Calculated properties

When Ti2Mn2VNiAl2 (space group P-4m2) is calculated with r2SCAN, the heat of formation is -0.32 eV per atom.
When CoGaB2O6 (space group R-3) (spins ferromagnetic) is calculated with CAM-B3LYP, the calculated VBM–CBM gap is 5.59 eV.
When AgPd2Sc3 (space group P4/mmm) is calculated with PBEsol, the atomic volume is 18.1 A^3/atom.
We ran MS1 on CuP4Pd3Sr2 (space group P-4m2) (biaxially strained by -1.5% in the (001) plane) and found that its calculated VBM–CBM gap is 0.00 eV.
When ordered Sn0.5Ge0.0625Si0.4375 (space group P-4) is calculated with PET-OMat-S (machine-learned potential), the elastic stiffness coefficient c44 is 41.20 GPa, the Poisson's ratio from the Hill-averaged bulk and shear moduli is 0.239, the Vickers hardness predicted by an empirical model is 4.955 GPa, the polycrystalline longitudinal elastic wave velocity vl is 4.593 km s⁻¹, the polycrystalline shear wave velocity is 2.689 km s⁻¹ and the ΘD (elastic) is 292.8 K.
We ran rMS-RPBEl on VTi3S4Te4 (space group P3m1) and found that its magnetic moment is 0.10 μB per atom.
We ran PET-MAD-S 1.6 (machine-learned potential) on CaCu4P2 (space group R-3m) and found that its shear modulus (VRH average) is 30.66 GPa, its Young's modulus (Voigt–Reuss–Hill average) is 82.86 GPa, its elastic stiffness coefficient c11 is 185.1 GPa, its elastic stiffness coefficient c12 is 80.50 GPa, its elastic stiffness coefficient c13 is 46.30 GPa and its elastic stiffness coefficient c33 is 138.2 GPa.
When strontium metaniobate (SrNb2O6) (space group P-31m) (biaxially strained by -0.8% in the (0001) plane) is calculated with HSE06+BSE, the ground-state direct-exciton binding energy is 0.986 eV, the spectral position of the lowest-energy bright exciton is 4.477 eV and the index of refraction at 589 nm (excitons included) is 2.199.
We ran PET-MAD-S 1.6 (machine-learned potential) on BaCl6Si (space group Fm-3m) (remark: without LO-TO splitting) and found that its highest optical phonon frequency at Γ is 385 cm-1.
When CdF4Sr (space group I41/a) (fixed SrZnF4 cell) is calculated with PBEsol, the mean nearest-neighbour distance is 2.256 Å and the mean bond length between the Cd site and its 4 nearest neighbours is 2.220 Å.
We ran HSE06 on C4CoHgN4Se4 (space group I-4) (biaxially strained by -0.8% in the (001) plane) (remark: doubtful: the k-points may have missed a band edge, or a crossing of bands) and found that its calculated VBM–CBM gap is 3.23 eV.
When AlGa4InN6 (space group Cmmm) (uniaxially strained by -1.6% along [001]) is calculated with PBEsol (remark: doubtful: the gap is so narrow that the bands may be crossed or inverted), the calculated VBM–CBM gap is 0.09 eV.
When RbS2Sc (space group P63/mmc) is calculated with PBEsol, the heat of formation is -1.79 eV per atom.
We ran LDA on FeInNbRu (space group F-43m) and found that its D(E) averaged from about 0.2 eV below to about 0.2 eV above EF is 0.281 states/eV per atom and its average Fermi velocity is 2.015 10⁵ m/s.
When As2Sc3Se (space group P63/mmc) is calculated with LDA, the D(E) averaged from about 0.4 eV below to about 0.4 eV above EF is 0.328 states/eV per atom.
When Bi2Mg4N (space group I4/mmm) is calculated with PET-OMat-S (machine-learned potential), the heat of formation is -0.37 eV per atom.